{"formula": "a-InGaZnO4 (low density, 4.75 g/cc)", "case": "O atom (bonded to 2 In and 2 Zn at 1.99 to 2.20 Å), quenched sample no. 5, free of defects", "xc": "LAK on r2SCAN geometries", "remark": "such values missed their lab check; a learned potential made the glass", "oxygen-17 quadrupolar coupling C_Q [MHz]": -2.32}